Formula; Symmetry; System; Theory; Remark; Result
AsGeRu2Sr; I4mm, no. 107; -; r2SCAN; -; "density of states within about 0.4 eV of the Fermi level 0.461 states/eV per atom; highest zone-centre vibration of the computed cell 277.8 cm⁻¹"
HfNbSe6Ti; R3, no. 146; -; HSE06+D3(BJ); -; "density of states within about 0.4 eV of the Fermi level 0.338 states/eV per atom; highest zone-centre vibration of the computed cell 310.3 cm⁻¹; energy of mixing from Hf2NbSe6 and Ti2NbSe6 in the R-3 structure 8.208 meV/atom"
Pd3Al; Immm; -; AM05; -; density of states within about 0.4 eV of the Fermi level 0.598 states/eV per atom
CHf2N5Nb4; P3m1, no. 156; -; HISS+SOC; -; density of states within about 0.4 eV of the Fermi level 0.316 states/eV per atom
TaNbW2Mo8; P-1; -1.2% biaxial strain in the (100) plane; PBEsol; -; "density of states within about 0.4 eV of the Fermi level 0.515 states/eV per atom; energy relative to the unstrained cell 6.408 meV/atom; mean in-plane stress, positive in tension -5.352 GPa"
Cl4ORu4S3; P3m1, no. 156; -; rVV10; -; "density of states within about 0.4 eV of the Fermi level 0.855 states/eV per atom; spin polarisation near the Fermi level -5.60 %; shear modulus (Hill average) 19.17 GPa; Young's modulus (Hill average) 50.67 GPa; elastic constant C11 128.8 GPa; elastic constant C12 56.64 GPa"
Cu8Sc2TiZr; I4/mmm, no. 139; -; HSE06; -; "density of states within about 0.4 eV of the Fermi level 0.256 states/eV per atom; spin polarisation near the Fermi level -2.88 %; largest spin moment on one atom 0.874 μB"
CuLaLu2; P4mm, no. 99; -; r²SCAN+SOC; -; density of states within about 0.4 eV of the Fermi level 1.226 states/eV per atom
1T-PdSe2; P-3m1, no. 164; -; BEEF-vdW; -; density of states within about 0.4 eV of the Fermi level 0.427 states/eV per atom
Co5MnPt2; I4/mmm, no. 139; -; HSE06; -; "density of states within about 0.4 eV of the Fermi level 0.279 states/eV per atom; spin polarisation near the Fermi level -37.21 %; largest spin moment on one atom 4.076 μB"
Ta2Nb3WC6; P3m1; -; HSE06; -; density of states within about 0.4 eV of the Fermi level 0.305 states/eV per atom
Pt4W; I4/m, no. 87; -; HSE03; -; density of states within about 0.4 eV of the Fermi level 0.645 states/eV per atom
BaSr3Ni4Si4; I4mm; +2.25% biaxial strain in the (100) plane; r2SCAN; -; "density of states within about 0.4 eV of the Fermi level 0.663 states/eV per atom; mean in-plane stress, positive in tension 1.306 GPa"
Ti2NbV3N6; R3; -; vdW-DF-cx; -; density of states within about 0.4 eV of the Fermi level 0.586 states/eV per atom
Cd3CoFe2Rh3Sc3; Imm2, no. 44; -; HSE06; doubtful: it relaxed to a cell whose proportions differ from the given one's by over 8%; "density of states within about 0.4 eV of the Fermi level 0.434 states/eV per atom; spin polarisation near the Fermi level -22.72 %; largest spin moment on one atom 3.200 μB; energy of mixing from ScRhFeCd and ScRhCoCd in the F-43m structure 12.81 meV/atom"
As2Ir2Rb; I4/mmm, no. 139; -; HSEsol; -; density of states within about 0.4 eV of the Fermi level 0.227 states/eV per atom
Hf5InPt4; C2/m, no. 12; -; r2SCAN; -; "density of states within about 0.4 eV of the Fermi level 0.660 states/eV per atom; shear modulus (Hill average) 38.60 GPa; Young's modulus (Hill average) 106.0 GPa; highest zone-centre vibration of the computed cell 170.6 cm⁻¹; energy of mixing from Hf3Pt2 and In3Pt2 in the P-3m1 structure -87.11 meV/atom; Poisson's ratio (Hill average) 0.373"
Zr4PbGe; Imma; -; GAM; -; density of states within about 0.4 eV of the Fermi level 0.793 states/eV per atom
Hf4Nb4Ni3Pd; I4mm, no. 107; -; r2SCAN; -; "density of states within about 0.4 eV of the Fermi level 0.775 states/eV per atom; energy of mixing from HfNbPd and HfNbNi in the P4/nmm structure 10.43 meV/atom"
AsHf4PSi2Te4; I-42m, no. 121; -; vdW-DF2; -; density of states within about 0.4 eV of the Fermi level 0.251 states/eV per atom
CoRu5Ta2; I4/mmm, no. 139; -; LDA; -; "density of states within about 0.4 eV of the Fermi level 1.075 states/eV per atom; energy of mixing from TaCo3 and TaRu3 in the Pm-3m structure 21.78 meV/atom"
MnPt10W; C2/m, no. 12; -; HSEsol; "not the ground state; doubtful"; "density of states within about 0.4 eV of the Fermi level 0.599 states/eV per atom; energy of mixing from WPt5 and MnPt5 in the Cmmm structure -14.12 meV/atom"
Zr5NbC2N4; Amm2; -; AM05; -; density of states within about 0.4 eV of the Fermi level 0.539 states/eV per atom
Al5GaN5P; P3m1, no. 156; +3% biaxial strain in the (0001) plane; MGGAC; -; density of states within about 0.4 eV of the Fermi level 0.018 states/eV per atom
C3Ga2ScZr6; C2/m, no. 12; -; r²SCAN+D3(BJ)-ATM; -; density of states within about 0.4 eV of the Fermi level 0.726 states/eV per atom
Mg6NbPb3Ti2; C2/m, no. 12; -; r2SCAN; -; density of states within about 0.4 eV of the Fermi level 0.609 states/eV per atom
GeZr2; P4/nmm, no. 129; -; PBEsol; -; density of states within about 0.4 eV of the Fermi level 0.694 states/eV per atom
Au4ScZn; P-1, no. 2; -; PBEsol; -; "density of states within about 0.4 eV of the Fermi level 0.364 states/eV per atom; highest zone-centre vibration of the computed cell 247.0 cm⁻¹"
NbPtS8Ta2; Pmm2, no. 25; -; rVV10; -; density of states within about 0.4 eV of the Fermi level 0.567 states/eV per atom
Ag2Si2Y; Fmmm, no. 69; -; HSE06; -; density of states within about 0.4 eV of the Fermi level 0.178 states/eV per atom
Fe3ScTa2; P4/mmm, no. 123; -; HSE06; -; "density of states within about 0.4 eV of the Fermi level 0.684 states/eV per atom; spin polarisation near the Fermi level -21.01 %; largest spin moment on one atom 2.960 μB"
SrCa3Ni4C4; I-42m; -; r2SCAN; -; "density of states within about 0.4 eV of the Fermi level 0.400 states/eV per atom; highest zone-centre vibration of the computed cell 815.0 cm⁻¹; energy of mixing from CaNiC and SrNiC in the P42/mmc structure 5.651 meV/atom"